DFT results

compound; symmetry; case; functional; DOS within ~0.4 eV of E_F [states/eV per atom]; E_strained − E_unstrained [meV/atom]; applied uniaxial stress (σ > 0 for tension) [GPa]
Hf1 Se10 Ti4; P-3m1, no. 164; +1.5% uniaxial strain along [1-100]; PBE+D3(BJ); 0.296; 1.498; 1.584
As3 Nb4 P5 Ta4; Pm, no. 6; +1.6% uniaxial strain along [100]; DFT (PBE); 0.240; 2.989; 3.689